diamond (C), complex of substitutional sulfur and substitutional sulfur, charge +1, spin 1/2, about C2h symmetry, nucleus: S with 3 C at 1.67 to 1.73 Å and 1 S at 1.70 Å, part of the defect and with the most spin, mean of 2 alike by HSE06 (remark: the isotropic part lacks core polarization) -> ³³S hfcc a_iso -11.6 MHz, anisotropic ³³S hyperfine parameter b (A∥ = a + 2b) 7.93 MHz
zinc-blende GaAs (F-43m), S on As's site next to interstitial H, charge +1, spin 1/2, about C3v symmetry, nucleus: S with 1 H at 1.60 Å and 3 Ga at 2.45 Å, part of the defect and with the most spin by r2SCAN on HSE06 geometries (remark: this charge is never the stable one; the isotropic part lacks core polarization) -> ³³S hfcc a_iso 91.9 MHz, anisotropic ³³S hyperfine parameter b (A∥ = a + 2b) 31.3 MHz
α-quartz SiO2 (#154), complex of aluminum substituting for silicon and sulfur substituting for oxygen, charge +2, spin 1/2, about C1 symmetry, nucleus: S with 1 O at 1.58 Å and 1 Si at 2.35 Å, part of the defect and with the most spin by r2SCAN on HSE06 geometries (remark: the isotropic part lacks core polarization) -> ³³S hfcc a_iso 72.9 MHz, anisotropic ³³S hyperfine parameter b (A∥ = a + 2b) 78.4 MHz
β-Ga2O3 (#12), complex of lithium substituting for gallium and sulfur substituting for oxygen, charge +1, spin 1/2, on the Ga site with 4 O at a mean 1.84 Å and the O site with 3 Ga at a mean 1.91 Å, about C1 symmetry, nucleus: S with 1 O at 1.59 Å, 1 Ga at 2.38 Å and 1 Li at 2.47 Å, part of the defect and with the most spin by r2SCAN on HSE06 geometries (remark: this charge is never the stable one; the isotropic part lacks core polarization) -> ³³S hfcc a_iso 67.8 MHz, anisotropic ³³S hyperfine parameter b (A∥ = a + 2b) 69.5 MHz
4H-SiC, complex of sulfur substituting for carbon and a vacancy on the silicon sublattice, 4H polytype, charge 0, spin 1, on the hexagonal site of C and the hexagonal site of Si, about Cs symmetry, nucleus: S with 3 Si at 2.16 to 2.17 Å, part of the defect, 3.04 Å from the atom with the most spin by HSE06 (remark: the isotropic part lacks core polarization) -> ³³S hfcc a_iso -7.93 MHz, anisotropic ³³S hyperfine parameter b (A∥ = a + 2b) 0.23 MHz